r2SCAN predicts that an O atom (bonded to 1 In, 1 Ga and 1 Zn; 3.37 Å from the defect) at an O vacancy holding two H (charge 0; as two H on metals; the missing O was bonded to 2 In and 1 Ga; nearest metals In at 2.0 Å, Ga at 2.0 Å, In at 2.9 Å, Ga at 3.6 Å and Ga at 3.9 Å) in amorphous InGaZnO4 (remark: not checked against measurements; a learned potential made the glass; includes a lasting rearrangement of the glass; with the core hole its sign may differ) has an initial-state oxygen 1s core-electron binding energy minus its mean value in the film without defects of 0.13 eV and a defect-induced initial-state shift in the O 1s binding energy of the same atom of 0.37 eV.